{"compound": "TiMoMn4", "space_group": "F-43m", "method": "LDA", "remark": "doubtful: the average over energy may be far from the value at the Fermi level itself, and can even change the other way", "DOS near EF (about ±0.2 eV) [states/eV per atom]": 1.636}
{"compound": "VNi5", "space_group": "C2/m", "method": "HSEsol", "DOS near EF (about ±0.2 eV) [states/eV per atom]": 0.495}